First-principles data

ZrN(100) + 4.8 F/nm² (adsorbed on the bare surface), A = 0.84 nm² per surface cell | r²SCAN+rVV10 (remark: from a provisional projection) | back-bond strength as mean ICOHP before modification, Zr–N bonds that stay intact at surface Zr bonding to 1 added F -3.69 eV | mean ICOHP of the intact Zr–N back bonds after modification, for surface Zr bonded to 1 added F -3.21 eV